RPBE//rev-vdW-DF2 predicts that cleavage of oxygen from surface-bound MoOBr2, with MoBr2 and O both staying adsorbed, on tetragonal MoSi2(112) terminated by silicon (remark: this method puts whole depositions too far uphill) has a ΔE of reaction with adsorbates at infinite separation of -0.74 eV. r2SCAN+rVV10 gives bis(ethylcyclopentadienyl)ruthenium adsorbed on a full inhibitor layer of butanethiol (bound by BuSH → C4H9S* + ½ H2; 5.7 per nm²) on bare Ru(0001) (1.57 nm² cell) a min. d(H···H) between adsorbate and inhibitor of 2.16 Å, an elevation of the precursor's Ru above the highest non-hydrogen atom of the undisturbed layer of 3.6 Å and a Bader net charge of the adsorbate of 0.01 e. rev-vdW-DF2 predicts that the reaction CH3O* → HCHO* + H* on Si-terminated Mo3Si(110) (remark: this method missed its lab check) has an activation energy (E_a) relative to the adsorbed reactant state of 1.15 eV. r2SCAN+rVV10//rev-vdW-DF2 predicts that CHCCCHCHC adsorbed on Ni/Si-terminated NiSi(111) (remark: the same calculation in rev-vdW-DF2 missed its lab check) has a formation energy relative to CH4(g) and H2(g) of 8.47 eV. r²SCAN gives an O atom (bonded to 1 In and 2 Ga; 3.42 Å from the defect) (the higher in shift of 2 such) at interstitial H (charge +1; as a hydroxyl; nearest metals In at 2.6 Å, In at 2.7 Å, In at 2.7 Å, In at 3.0 Å and Ga at 3.0 Å) in amorphous indium gallium oxide with an atomic In:Ga ratio of 1:1 (remark: not checked against measurements; a learned potential made the glass; includes a lasting rearrangement of the glass; without the cell's charged background, about 0.2 eV higher per unit of positive charge; with the core hole its sign may differ) a ΔE_B(O 1s, initial state) with respect to the pristine-film O average of 0.57 eV and an initial-state O 1s core-level shift (CLS) from the same atom's binding energy in the pristine structure of 0.06 eV. ωB97M-V/SMD//B3LYP-D4 gives the reaction of water with SiH(SiH3)2-Cl (a cluster model for silicon previously etched with a halogen) that breaks the Si-Cl bond in aqueous solution (associative pathway in pure water, 3 extra explicit H2O) (remark: this method missed its lab check; the change with temperature is unreliable; rough, as its top isn't a saddle) a Δ‡G at 80 °C (greatest increase from the reactants or any preceding local minimum) of 35.1 kJ mol⁻¹, a common logarithm of the transition-state theory (TST) rate per bond per second in pure water at 80 °C of 7.7, a Δ‡G at 160 °C (greatest increase from the reactants or any preceding local minimum) of 46.2 kJ mol⁻¹ and a common logarithm of the transition-state theory (TST) rate per bond per second in pure water at 160 °C of 7.4. r2SCAN+rVV10 gives a single Mo adatom on Mo(110) with Cu in a quarter of its top layer (remark: the added element's arrangement is assumed) an exchange-reaction energy with a surface atom of -1.369 eV. DLPNO-CCSD(T)/CBS//B3LYP-D4 plus ωB97M-V/SMD solvation gives the conversion of HCl and Ge(OH)3(OGeH3) to GeH3(OH) and GeCl(OH)3 in an aqueous medium (in pure water, 1 M undissociated molecules, continuum solvation only) (remark: checked against only a few measurements) a reaction free energy at 25 °C of -24.7 kJ mol⁻¹. RPBE//rev-vdW-DF2 gives SiCl2OC(CH3)(CHC(CH3)(O))(ads) on PtSi(011) with Si surface termination (axis convention b < a < c) (remark: the same calculation in rev-vdW-DF2 missed its lab check; some starts fell apart, so it may be short-lived) a formation energy against CH4(g), H2O(g), SiH4(g), HCl(g) and H2(g) of 3.10 eV. PBE0-D3(BJ)//ωB97X-D3(BJ) gives the gas-phase ion-pair formation e⁻ + Cu(OMe) → Cu⁻ + OCH3⁺ (rearranged) + e⁻ (remark: not checked against measurements) a thermodynamic threshold energy at 0 K of 8.51 eV. optB88-vdW//r2SCAN+rVV10 gives the reaction Si(nPr)(OMe)3 → Si(nPr)(OMe)2* + OMe* (Si(nPr)(OMe)3 = trimethoxy(propyl)silane) on hydroxylated m-ZrO2(-111) with 4.5 × 10¹⁴ bridging OH/cm² (1.33 nm² supercell) (remark: r2SCAN+rVV10 missed its lab check on barriers) an E_TS − E(separated reactants) of -1.43 eV. RPBE predicts that a Si3≡Si• dangling bond near the SiO2/Si(001) interface, model 3 (0.8 Å into the Si from interface 2, total charge 0, reaction: Si• + H2 → Si-H + H) (remark: one path at one site in one model; the end was held apart, and is no minimum; a doubtful saddle; no saddle lies above both ends; the same calculation in HSE06 missed its lab check) has an E_a,rev of 0.00 eV. r²SCAN predicts that the intrinsic stacking fault on (111) in Ge (space group Fd-3m) (in a short supercell) has an expansion normal to the fault plane of 0.035 Å. r²SCAN gives P substituting for Rh at the (111) coherent twin boundary in Rh (space group Fm-3m, no. 225) (remark: not checked against measurements; a lower structure may be missing) an E_seg at the site nearest the fault plane, negative for binding of -0.067 eV and a minimum segregation energy among sites near the fault, negative if attractive of -0.074 eV. r2SCAN+rVV10 gives one NO molecule in amorphous hydrogenated silicon nitride (SiN:H) with 20 atomic percent hydrogen (simulation cell Si44N62H26) (site of lowest insertion energy in one supercell, nearest atom of the unperturbed glass 2.8 Å from its center, tightest contact N–H 2.39 Å, thermal motion neglected) (remark: the glass is a bond-switching model; the search can miss sites where the gas takes an electron or reacts) a harmonic wavenumber ν̃ of the highest-frequency guest mode in a rigid glass matrix of 1930 cm-1, a 2nd highest harmonic normal-mode frequency of the gas species with the glass network fixed of 180 cm-1, a 3rd highest harmonic vibrational wavenumber of the guest in the rigid glass of 110 cm-1, a 4th highest harmonic eigenfrequency of the guest with the glass immobilised of 90 cm-1 and a 5th highest harmonic eigenfrequency of the guest with the glass immobilised of 50 cm-1. LDA gives vacancy-compensated Zn-doped Pca2₁ Hf0.5Zr0.5O2, Zn on 9.38% of cation sites and vacancies on 4.69% of O sites (fully relaxed (zero stress), one Zr15Hf14Zn3O61 SQS realization, single ferroelectric domain, Voigt axes 1 ∥ long lattice vector and 3 ∥ P counted from fluorite) (remark: not checked against measurements; linear only in small strains) a C11 of 337 GPa, a C22 of 355 GPa, a C33 of 353 GPa, a C23 of 123 GPa, a C13 of 114 GPa and a C12 of 146 GPa. PBE0-D3(BJ)//ωB97X-D3(BJ) predicts that the gas-phase dissociative ionization e⁻ + La(CF3)2 → La(CF3)⁺ (rearranged) + CF3 + 2 e⁻ (remark: not checked against measurements; the neutral has a lower form) has a thermodynamic threshold energy at 0 K of 6.79 eV. r²SCAN gives Ti-doped tetragonal HfO2 (P42/nmc) with 6.25% of the cation sites substituted (Hf30Ti2O64 SQS supercell, one configuration, matched to the polar phase's (111) plane at +2% biaxial strain, own lowest-energy orientation) (remark: not checked against measurements; the tetragonal cell is distorted, and is tetragonal only on average) a pseudocubic short-axis length of 5.073 Å, an intermediate pseudocubic lattice constant of 5.080 Å and a longest pseudocubic lattice parameter of 5.216 Å. rev-vdW-DF2//r2SCAN+rVV10 gives AlN(10-10) (initially clean) + 6.5 HBr(ads) per nm² (0.93 nm² surface cell) a vacuum level shift relative to the unmodified surface, referenced to the electrostatic potential deep in the slab of 1.90 eV. r2SCAN-D4//ωB97X-D3(BJ) predicts that the gas-phase dissociative electron attachment e⁻ + isoprene → CH3C(CH2)CCH2⁻ + H (parent molecule: 2-methyl-1,3-butadiene) (remark: not checked against measurements) has a thermodynamic threshold energy at 0 K of 3.42 eV. a collision-limit estimate on CCSD(T)//PBE0-D3(BJ) gives the gas-phase reaction SiEt(NMe2)3 → Si(NMe2)3 + Et (remark: not checked against measurements) an upper limit of log10 k∞ (k∞ in s⁻¹) at 200 °C of -19.9, an upper limit of log10 k∞ (k∞ in s⁻¹) at 300 °C of -12.8 and an upper limit of log10 k∞ (k∞ in s⁻¹) at 400 °C of -7.9. r²SCAN predicts that C on Al's site in AuAl2 (space group Fm-3m) has an Ω_rel (supercell size: 192 sites) of -9.2 Å3, a shortest defect–Au distance of 2.50 Å and a Q_Bader(C), defect atom of -0.61 e. TASK on r2SCAN geometries predicts that 4H-SiC (P63mc) with Sn on 0.781% of the Si sites (3.8×10²⁰ cm⁻³) (periodic array of neutral dopants, site beside 4 C (hexagonal), at the undoped r2SCAN lattice, site symmetry 3m, no spin-orbit coupling) (remark: the same calculation in HSE06 missed its lab check; another form is close in energy, and other methods may prefer it) has a theoretical change in E_g with doping (host-like valence edge to host-like conduction edge) of 0.000 eV. r2SCAN+rVV10//rev-vdW-DF2 predicts that the reaction SiHCH2CHCH2* → SiCH2CHCH2* + H* on Co/Si-terminated CoSi2(110) (remark: the same calculation in rev-vdW-DF2 missed its lab check; the surface itself rearranges; the saddle has no imaginary mode on a rigid slab) has an activation energy (E_a) relative to the adsorbed reactant state of 0.70 eV. RPBE on rescaled r2SCAN geometries gives a freestanding 0.68 nm (110) film of Ir (space group Fm-3m, no. 225) (5 atomic layers thick, top surface covered by an ordered fluorine overlayer at 9.5 atoms nm⁻², T = 300 K, current ∥ [001]) (remark: not checked against measurements; functionals differ widely on its moments) a conductance per unit width in the ballistic limit of 8.69 G₀/nm, a Sharvin conductance per unit area of 0.980 ×10¹⁵ S/m², a ballistic conductance per unit area relative to bulk of 0.488, a conductivity ratio σ/σ_bulk assuming equal, constant relaxation times of 0.207 and a fraction of the adsorbate-free film's ballistic conductance along the same lattice direction of 0.694. harmonic transition-state theory on r2SCAN+rVV10//rev-vdW-DF2 gives the reaction Al(C2H5)F2* → AlF2* + C2H5* on Al/Ni-terminated NiAl(110) (remark: the same calculation in rev-vdW-DF2 missed its lab check on barriers) a lg(k_fwd/s⁻¹) at 200 °C of 3.6, a lg(k_fwd/s⁻¹) at 300 °C of 5.2, a lg(k_fwd/s⁻¹) at 400 °C of 6.3, a log10 of the reverse rate constant in s⁻¹ at 300 °C, per site at unit coverages of 10.8 and a log10 of the fraction of gas-phase collisions with the surface that lead to reaction at 300 °C of 0.0. r²SCAN gives W substituting for Al at the Σ5 (310)[001] symmetric tilt grain boundary in RhAl with the CsCl structure (A = 0.84 nm² per solute) (remark: not checked against measurements) a change in ideal work of separation per segregant atom, Rice-Wang thermodynamic model, segregant remaining at its as-fractured site (negative if embrittling) of 0.75 eV, a change in work of separation per unit area (solute left in its as-cleaved position) of 0.14 J m⁻² and a surface binding energy of the solute with respect to a substitutional site in bulk RhAl, solute left in place on cleavage, negative for binding of -0.72 eV. CCSD(T)//ωB97X-D3(BJ) predicts that the gas-phase dissociative ionization e⁻ + Hf(NMe2)(OMe) → Hf(NMe2)⁺ + OCH3 + 2 e⁻ (remark: not checked against measurements; spin-contaminated) has a thermodynamic threshold energy at 0 K of 11.21 eV. transition-state theory on r2SCAN+rVV10 predicts that the reaction Cl* + H* → HCl(g) (recombinative desorption) at the two atoms of one dimer (Si-Cl and Ge-H) on otherwise Cl-terminated Si(001)-(2×1) (2.36 nm² surface cell) (remark: this method missed its lab check on barriers; the products lie above the transition state) has a lg(k/s⁻¹) at 400 °C of -2.8, a lg(k/s⁻¹) at 600 °C of 0.9, a lg(k/s⁻¹) at 800 °C of 3.3 and a lg(k/s⁻¹) at 1000 °C of 4.8. LAK on r2SCAN geometries gives an O atom (bonded to 1 In and 2 Ga; 3.63 Å from the defect) at an O vacancy (charge +2; the missing O was bonded to 3 Ga; nearest metals Ga at 1.9 Å, Ga at 1.9 Å, Ga at 2.4 Å, Zn at 2.7 Å and Zn at 3.1 Å) in amorphous In-Ga-Zn oxide (In:Ga:Zn = 1:3:2) (remark: such values missed their lab check; a learned potential made the glass) a C_Q(¹⁷O) of 4.03 MHz. RPBE ΔSCF on r2SCAN+rVV10 geometries predicts that a surface W atom (bonded to 10 W, and to 2 O and Ru of the adsorbate; 0.1 Å above the adsorbate-free surface's top heavy atom) beside reacted RuO4 (split into Ru (on W) and 4 × O (on W)) on clean (110) surface of tungsten (adsorbate coverage of 0.88 per nm²) (remark: its lab check passed, but had no case like this; other products may be lower) has a W 4f7/2 core-level binding energy (CLBE, Fermi-level reference, aligned to one measured peak) of 31.84 eV and a XPS chemical shift of W 4f7/2 from the substrate component of 0.45 eV. rev-vdW-DF2 gives the band of the S-H stretch of SH2 bonded to Zn (the 3rd highest in wavenumber of 6 such; one mode per cell) on zinc-blende ZnS(110), with one H2S for each top Zn, a third of them split into SH and H (1.2 nm² cell) an average length of the stretching bonds of 1.385 Å.